With DFT (r2SCAN), we obtain for tetragonal Mg5Ag4Ga (P4/mmm, tetragonal) an average Bader volume per Mg atom of 6.3 Å3, an average Bader volume per Ag atom of 29.9 Å3 and an average Bader volume per Ga atom of 30.1 Å3.
Calculations on trigonal Gd6Al2SiS14 (P3, trigonal) with DFT (r2SCAN) yield an average Bader volume per Gd atom of 16.6 Å3, an average Bader volume per Al atom of 4.8 Å3, an average Bader volume per Si atom of 5.4 Å3 and an average Bader volume per S atom of 26.9 Å3.
With DFT (r2SCAN), we obtain for monoclinic Na2ReF7 (C2/c, monoclinic) an average Bader volume per Na atom of 8.7 Å3, an average Bader volume per Re atom of 9.6 Å3 and an average Bader volume per F atom of 14.2 Å3.
Calculations on EuNb2O6 (Pnma) with DFT (r2SCAN) yield an average Bader volume per Eu atom of 16.7 Å3, an average Bader volume per Nb atom of 9.2 Å3 and an average Bader volume per O atom of 13.5 Å3.
With DFT (r2SCAN), we obtain for V6GeAs (Pm-3) an average Bader volume per V atom of 11.5 Å3, an average Bader volume per Ge atom of 18.0 Å3 and an average Bader volume per As atom of 18.5 Å3.
With DFT (r2SCAN), we obtain for orthorhombic VMnGa5 (Cmmm, orthorhombic) an average Bader volume per V atom of 11.2 Å3, an average Bader volume per Mn atom of 12.2 Å3 and an average Bader volume per Ga atom of 16.3 Å3.
Calculations on tetragonal Pd12Au3Sn (P4/mmm, tetragonal) with DFT (r2SCAN) yield an average Bader volume per Pd atom of 15.3 Å3, an average Bader volume per Au atom of 17.3 Å3 and an average Bader volume per Sn atom of 15.0 Å3.
Calculations on rhombohedral Fe(H2PO4)3 (R-3c, rhombohedral) with r2SCAN+U yield an average Bader volume per Fe atom of 7.5 Å3, an average Bader volume per H atom of 2.2 Å3, an average Bader volume per P atom of 2.8 Å3 and an average Bader volume per O atom of 16.7 Å3.
With r2SCAN+rVV10, we obtain for tetragonal Sr4SnTe5 (I4, tetragonal) an average Bader volume per Sr atom of 20.6 Å3, an average Bader volume per Sn atom of 27.5 Å3 and an average Bader volume per Te atom of 50.7 Å3.
Calculations on hexagonal Mg2NiGe (P63/mmc, hexagonal) with DFT (r2SCAN) yield an average Bader volume per Mg atom of 6.7 Å3, an average Bader volume per Ni atom of 26.1 Å3 and an average Bader volume per Ge atom of 25.6 Å3.
Calculations on Zr4FeSi (P4/mcc) with DFT (r2SCAN) yield an average Bader volume per Zr atom of 18.5 Å3, an average Bader volume per Fe atom of 20.0 Å3 and an average Bader volume per Si atom of 21.8 Å3.
With r2SCAN+rVV10, we obtain for orthorhombic Bi3GeS6 (Cmc21, orthorhombic) an average Bader volume per Bi atom of 23.3 Å3, an average Bader volume per Ge atom of 14.1 Å3 and an average Bader volume per S atom of 27.7 Å3.